DFT results

formula; space group; system; functional; electron affinity [eV]; lab value
monoclinic C3H12Li2N6O7S; C2/c; (11-1) facet, top layer H3O, then Li, from the bulk band edges; HSE06 hybrid DFT; 0.13; -
rock-salt lead monotelluride; Fm-3m; (210) facet, top layer half a plane of PbTe, then PbTe, from the bulk band edges; HSE06 hybrid DFT; 3.71; PbTe (Fm-3m): electron affinity 4.6 eV
monoclinic As2HfO8Sr; C2/m; (001) facet, top layer half a plane of Sr, then O, from the bulk band edges; r2SCAN meta-GGA; 0.71; -
triclinic F11H2KTi2; P-1; (001) facet, top layer F, then K, from the bulk band edges; HSE06 hybrid DFT; 4.24; -
rhombohedral F2La2OSe; R-3m; (10-14) facet, top layer F, then La, from the bulk band edges; HSE06 hybrid DFT; 1.83; -
triclinic MgO12V3Y4; P-1; (001) facet, top layer 0.5 O (out of 2 O), then Y2O2, 2 O and 2 V, from the bulk band edges; HSE06 hybrid DFT; 2.88; -
trigonal AlSe3Si; P-31m; (10-13) facet, top layer Se, then Se, half a plane of Si, Se, Al, Se and Se, from the bulk band edges; HSE06 hybrid DFT; 3.85; -
orthorhombic MgO5Zr2; Cmcm; (001) facet, top layer MgO, then O, from the bulk band edges; HSE06 hybrid DFT; 0.74; -
rhombohedral Cr2K2O8Pb; R-3m; (01-12) facet, top layer O, then K, from the bulk band edges; HSE06 hybrid DFT; 3.49; -
tetragonal Ge5Ir4; P-4c2; (100) facet, top layer Ge, then Ge and Ge, from the bulk band edges; HSE06 hybrid DFT; 4.17; -
Li2La2Ti3O10; I4/mmm; (101) surface, ending in O over La, from the bulk band edges; r2SCAN meta-GGA; 2.53; -
Ca2SnSe3; P-3m1; (0001) surface, ending in half a plane of Sn over Se, from the bulk band edges; r²SCAN+rVV10; 2.76; -